| Formula | Symmetry | System | Theory | Largest host-atom relaxation distance [angstrom] |
|---|---|---|---|---|
| Zr3TiO8 | I-42m | neutral O vacancy (4-fold site), 24-atom cell | GGA-PBE | 0.208 |